First-principles data

formula & symmetry & case & method & remark & result \\
\hline
SrCdSSe & R3m, No. 160 & - & r²SCAN & doubtful & harmonic mean of the directional hole effective masses 0.544 m_0 \\
Zr2HfN3 & Immm & - & HISS & - & calculated Eg 0.00 eV \\
Ba4MgTe5 (barium magnesium telluride) & R-3m, No. 166 & - & GGA-PBEsol & - & calculated Eg 1.29 eV \\
B1 InAs & - & +2% (001) biaxial strain & HISS & - & DOS within ~0.2 eV of EF 0.477 states/eV per atom; average band velocity magnitude at EF 8.703 10⁵ m/s; strain-induced change in total energy 8.769 meV per atom; average in-plane stress (tensile positive) 3.122 GPa \\